K4Na2MnCl8 in I4/mmm was studied in r2SCAN (remark: doubtful), where its electron effective mass equals 1.56 m_e. Within r2SCAN, hexagonal KSrCO3F (11-20) in P-6m2 (slab thickness = 13.1 Å) is found to have an ionization potential of 5.74 eV. Within PBE, a substitutional Al impurity at the Ti site in tetragonal Ba2TiPbO6 in P4mm (substituted fraction x = 1/4) (remark: doubtful) is found to have a net spin moment of the cell of 0.000 μB and a largest spin moment on one atom of 0.000 μB. cubic PtCdPb (110) in F-43m (slab thickness = 11.5 Å) was studied in MACE-MPA-0 (machine-learned potential), where its surface energy equals 0.53 J/m2. Within r2SCAN, trigonal Pb3C2Ge in P3m1 is found to have a density of states within about 0.4 eV of the Fermi level of 0.219 states/eV per atom. cubic RhAl3 (111) in Pm-3m (slab thickness = 11.1 Å) was studied in PBE, where its density of states within about 0.2 eV of the Fermi level equals 0.320 states/eV per atom. cubic Cs2SnCl6 (111) in Fm-3m (slab thickness = 17.3 Å) was studied in revPBE, where its electron affinity equals 3.92 eV. tetragonal ordered YSc0.5In0.5N2 (100) in I4/mmm (slab thickness = 11.9 Å) was studied in BLYP, where its electron affinity equals 2.94 eV. A neutral Hf vacancy defect (site 1 of 2) in monoclinic ordered Hf0.75Zr0.25N in Cm (40-atom simulation cell) was studied in r2SCAN, where its density of states within about 0.4 eV of the Fermi level equals 0.256 states/eV per atom. Within WC, monoclinic TaW2Mo (001) in C2/c (slab thickness = 4.5 Å) is found to have a density of states within about 0.2 eV of the Fermi level of 1.181 states/eV per atom. A neutral Sb vacancy defect (site 4 of 6) in trigonal Ga5AlSb6 in P3m1 (36-atom simulation cell) was studied in PBE+D4 (remark: doubtful), where its net spin moment of the cell equals 0.333 μB and its largest spin moment on one atom equals 0.066 μB. Within HSEsol, a neutral Ge vacancy defect (site 4 of 9) in monoclinic ordered Ge0.9Si0.1 in Cm (30-atom simulation cell) (remark: doubtful: the moment doesn't fit the electron count, so bands are partly filled on this k-mesh) is found to have a calculated gap between filled and empty levels of 0.000 eV, a net spin moment of the cell of 1 μB and a largest spin moment on one atom of 0.107 μB. trigonal YScAlN3 in P3m1 was studied in LDA, where its lattice constant a equals 3.157 Å and its lattice constant c equals 7.651 Å. Within PBE, tetragonal In2AlP2Sb (100) in I4mm (slab thickness = 3.7 Å) is found to have a surface energy of 0.28 J/m2. tetragonal HfTa2C3 in I4/mmm was studied in MACE-MPA-0 (machine-learned potential) (remark: without LO-TO splitting), where its highest zone-center phonon equals 640 cm-1. cubic Cu3Sn4O12 in Im-3 was studied in HSE06, where its largest spin moment on one atom equals 0.351 μB.